HSE06 gives MoNiSr2O6 (space group #87) a highest vibration at Γ, without the longitudinal shift, in HSE06 of 844 cm⁻¹, a strength of the strongest infrared line in HSE06 of 3261 km/mol per formula unit, a strength per volume of all the infrared lines in HSE06 of 95.99 km/mol per Å³, a share of the strongest infrared line in the strength of all, in HSE06 of 28 % and a frequency of the strongest infrared line in HSE06 of 605 cm⁻¹.
HSE06+D3 gives Ag2GeTeS2 (space group #36) a highest vibration at Γ, without the longitudinal shift, in HSE06 of 427 cm⁻¹, a share of the strongest infrared line in the strength of all, in HSE06 of 29 %, a strength of the strongest infrared line in HSE06 of 342 km/mol per formula unit, a strength per volume of all the infrared lines in HSE06 of 8.19 km/mol per Å³ and a frequency of the strongest infrared line in HSE06 of 427 cm⁻¹.
HSE06+D3 predicts that rock-salt MgSe (space group Fm-3m) has a highest vibration at Γ, without the longitudinal shift, in HSE06 of 212 cm⁻¹, a share of the strongest infrared line in the strength of all, in HSE06 of 100 %, a strength of the strongest infrared line in HSE06 of 898 km/mol per formula unit, a strength per volume of all the infrared lines in HSE06 of 23.18 km/mol per Å³ and a frequency of the strongest infrared line in HSE06 of 212 cm⁻¹.
HSE06 predicts that murdochite-type MnMg6O8 has a highest vibration at Γ, without the longitudinal shift, in HSE06 of 639 cm⁻¹, a strength of the strongest infrared line in HSE06 of 5047 km/mol per formula unit, a strength per volume of all the infrared lines in HSE06 of 61.64 km/mol per Å³, a share of the strongest infrared line in the strength of all, in HSE06 of 56 % and a frequency of the strongest infrared line in HSE06 of 422 cm⁻¹.
HSE06 gives AlGaCu2O4 (space group #164) a highest vibration at Γ, without the longitudinal shift, in HSE06 of 803 cm⁻¹, a strength of the strongest infrared line in HSE06 of 1963 km/mol per formula unit, a strength per volume of all the infrared lines in HSE06 of 55.69 km/mol per Å³, a share of the strongest infrared line in the strength of all, in HSE06 of 42 % and a frequency of the strongest infrared line in HSE06 of 454 cm⁻¹.
HSE06 predicts that Co4Cu3BiO12 (space group #204) has a highest vibration at Γ, without the longitudinal shift, in HSE06 of 700 cm⁻¹, a strength of the strongest infrared line in HSE06 of 5056 km/mol per formula unit, a strength per volume of all the infrared lines in HSE06 of 57.49 km/mol per Å³, a share of the strongest infrared line in the strength of all, in HSE06 of 49 % and a frequency of the strongest infrared line in HSE06 of 619 cm⁻¹.
HSE06 predicts that CrSc3Mg2S8 (space group #166) has a highest vibration at Γ, without the longitudinal shift, in HSE06 of 382 cm⁻¹, a strength of the strongest infrared line in HSE06 of 2057 km/mol per formula unit, a strength per volume of all the infrared lines in HSE06 of 26.79 km/mol per Å³, a share of the strongest infrared line in the strength of all, in HSE06 of 26 % and a frequency of the strongest infrared line in HSE06 of 259 cm⁻¹.
HSE06 gives Ag2CrF8 (space group P-1) (remark: relaxed again into space group C2/m) a highest vibration at Γ, without the longitudinal shift, in HSE06 of 667 cm⁻¹, a strength of the strongest infrared line in HSE06 of 1438 km/mol per formula unit, a strength per volume of all the infrared lines in HSE06 of 33.61 km/mol per Å³ and a share of the strongest infrared line in the strength of all, in HSE06 of 29 %.
HSE06 predicts that AlCd2AgS4 (space group #8) has a highest vibration at Γ, without the longitudinal shift, in HSE06 of 461 cm⁻¹, a strength of the strongest infrared line in HSE06 of 437 km/mol per formula unit, a strength per volume of all the infrared lines in HSE06 of 13.37 km/mol per Å³ and a share of the strongest infrared line in the strength of all, in HSE06 of 17 %.
HSE06+D3 gives PtNa2Se2 (space group #36) a highest vibration at Γ, without the longitudinal shift, in HSE06 of 257 cm⁻¹, a scattering efficiency of the strongest Raman line above 50 cm⁻¹ in HSE06 of 601.5 10⁻⁹ per cm and steradian, a share of the strongest Raman line in the spectrum's area, in HSE06 of 21 % and a scattering efficiency of all the Raman lines above 50 cm⁻¹, longitudinal ones aside, in HSE06 of 2823.9 10⁻⁹ per cm and steradian.
HSE06 gives NiCu2O2 (space group #15) a highest vibration at Γ, without the longitudinal shift, in HSE06 of 615 cm⁻¹, a strength of the strongest infrared line in HSE06 of 524 km/mol per formula unit, a strength per volume of all the infrared lines in HSE06 of 24.55 km/mol per Å³, a share of the strongest infrared line in the strength of all, in HSE06 of 33 % and a frequency of the strongest infrared line in HSE06 of 599 cm⁻¹.
HSE06 gives Ag2PtF6 (space group P-31m) a highest vibration at Γ, without the longitudinal shift, in HSE06 of 591 cm⁻¹, a strength of the strongest infrared line in HSE06 of 1009 km/mol per formula unit, a strength per volume of all the infrared lines in HSE06 of 13.32 km/mol per Å³, a share of the strongest infrared line in the strength of all, in HSE06 of 55 % and a frequency of the strongest infrared line in HSE06 of 537 cm⁻¹.